Computed values

alpha-GeO$_3$Sr by DFT (r2SCAN) => total magnetic moment per atom 0.0 Bohr magnetons per atom
rhombohedral AuPt$_3$ in No. 166 by DFT (r2SCAN) => total magnetic moment per atom 0.0 Bohr magnetons per atom
tetragonal Ce$_3$O$_2$Se$_3$ in No. 139 by DFT (r2SCAN) (remark: the magnetic order is undecided) => total magnetic moment per atom 0.2 Bohr magnetons per atom
Mn3Co2RhAs3 in Amm2 by DFT (r2SCAN) => total magnetic moment per atom 1.1 Bohr magnetons per atom
trigonal Ag$_2$As$_2$BaMnO$_8$ in No. 147 by r2SCAN+rVV10 => total magnetic moment per atom 0.0 Bohr magnetons per atom
Li2Ni3AlO6 in C2 by DFT (r2SCAN) => total magnetic moment per atom 0.0 Bohr magnetons per atom
rhombohedral As$_4$HgIn$_4$Se in No. 160 by r2SCANh => total magnetic moment per atom 0.0 Bohr magnetons per atom
monoclinic Bi$_2$OS$_2$ in No. 12 by r2SCAN+D4 => total magnetic moment per atom 0.0 Bohr magnetons per atom
Sb8Te9 in R-3m by rev-vdW-DF2 => total magnetic moment per atom 0.0 Bohr magnetons per atom
tetragonal Rh$_4$Sn$_5$ in No. 116 by r2SCAN+rVV10 => total magnetic moment per atom 0.0 Bohr magnetons per atom
triclinic AgCd$_7$Hg$_8$S$_8$Se$_8$ in No. 1 by r2SCAN+rVV10 => total magnetic moment per atom 0.0 Bohr magnetons per atom
orthorhombic Cu$_3$Er$_2$Si in No. 25 by DFT (r2SCAN) (remark: 4f moments left out) => total magnetic moment per atom 0.0 Bohr magnetons per atom
hexagonal CsS$_2$Tb in No. 194 by rev-vdW-DF2 (remark: 4f moments left out) => total magnetic moment per atom 0.0 Bohr magnetons per atom
SrMo2O5(SeO3)2 in P-1 by r2SCAN+rVV10 => total magnetic moment per atom 0.0 Bohr magnetons per atom
tetragonal MnPt$_4$Zn$_3$ in No. 123 by DFT (r2SCAN) => total magnetic moment per atom 0.6 Bohr magnetons per atom
rhombohedral CaMgS$_2$ in No. 166 by r2SCAN+rVV10 => total magnetic moment per atom 0.0 Bohr magnetons per atom
monoclinic Au$_2$CdSSe$_3$Sn in No. 8 by r2SCAN+rVV10 => total magnetic moment per atom 0.0 Bohr magnetons per atom
hexagonal B$_4$NbTi in No. 191 by r2SCAN+rVV10 => total magnetic moment per atom 0.0 Bohr magnetons per atom
tetragonal Al$_5$CuW$_2$ in No. 115 by DFT (r2SCAN) => total magnetic moment per atom 0.0 Bohr magnetons per atom
orthorhombic GeHfTe$_4$ in No. 36 by vdW-DF3-opt2 => total magnetic moment per atom 0.0 Bohr magnetons per atom
cubic Bi$_{12}$Rh$_4$Sr in No. 204 by r2SCAN+rVV10 => total magnetic moment per atom 0.0 Bohr magnetons per atom
tetragonal Gd$_2$InPd$_2$ in No. 127 by DFT (r2SCAN) => total magnetic moment per atom 0.0 Bohr magnetons per atom
rhombohedral Ge$_3$Te$_4$ in No. 166 by r2SCAN+D4 => total magnetic moment per atom 0.0 Bohr magnetons per atom
monoclinic AsSe$_4$Te in No. 12 by r2SCAN+D3 => total magnetic moment per atom 0.0 Bohr magnetons per atom
orthorhombic Eu$_3$GeO in No. 74 by DFT (r2SCAN) => total magnetic moment per atom 4.2 Bohr magnetons per atom
YCr(BO3)2 in R-3 by hybrid DFT (HSE06) (remark: the magnetic order is undecided) => total magnetic moment per atom 0.0 Bohr magnetons per atom
monoclinic Ge$_{23}$O$_{48}$Si in No. 5 by r2SCANh => total magnetic moment per atom 0.0 Bohr magnetons per atom
triclinic Ag$_{16}$Cu$_8$NiO$_{32}$P$_7$ in No. 1 by DFT (r2SCAN) (remark: the magnetic order is undecided) => total magnetic moment per atom 0.1 Bohr magnetons per atom
triclinic Au$_7$BBa$_4$F$_{32}$ in No. 1 by DFT (r2SCAN) => total magnetic moment per atom 0.0 Bohr magnetons per atom
monoclinic Au$_2$CdSn in No. 11 by DFT (r2SCAN) => total magnetic moment per atom 0.0 Bohr magnetons per atom
orthorhombic O$_{10}$Sr$_4$Zr$_3$ in No. 61 by hybrid DFT (HSE06) => total magnetic moment per atom 0.0 Bohr magnetons per atom
monoclinic Bi$_3$La$_2$Sb$_3$Sr$_6$ in No. 5 by DFT (r2SCAN) => total magnetic moment per atom 0.0 Bohr magnetons per atom